First-principles data

Compound & Symmetry & Case & Theory & Remark & V/N [A^3/atom] \\
\hline
Pt3S3TeSe2 & Cm & -1.6% biaxial strain in the (001) plane & PET-OMat-S (machine-learned potential) & doubtful: it relaxed to a cell whose proportions differ from the given one's by over 8% & 22 \\
Ba4BiI5 & Immm & - & DFT (r2SCAN) & - & 50 \\
Ni2Cu3 & Immm & - & SevenNet-l3i5 (machine-learned potential) & - & 11 \\
SrTiV2O8 & C2/m & - & PET-MAD-S 1.6+D3(BJ) (machine-learned potential) & - & 14 \\